Q: What does r2SCAN+rVV10 give for BiHg4NaSe3 (space group P-43m)?
A: The cell volume per atom is 29.9 Å³/atom.

Q: What does DFT (r2SCAN) give for the (111) surface plane of CrGdNiSi4Sm (space group Pmmn)?
A: The E_surf is 1.53 J m⁻².

Q: What does DFT (r2SCAN) give for the (210) surface plane of orthorhombic Ca2Si (space group Pnma)?
A: The E_surf is 0.82 J m⁻².

Task: estimate the DFT (r2SCAN) result for BaMg2Te3 (space group P-3m1).
Answer: mass per unit volume 4.98 g/cm³, E_hull (compound itself excluded from the hull) 123 meV per atom and cohesion energy 3.34 eV/atom